crystal, space group, theory, calculated energy gap [eV], experiment
K2FeGe3Se8, "P21, no. 4", MS2, 1.01, band gap 1.95 eV (monoclinic)
chalcopyrite CuAlSe2, -, r2SCAN0, 3.36, band gap 2.6 eV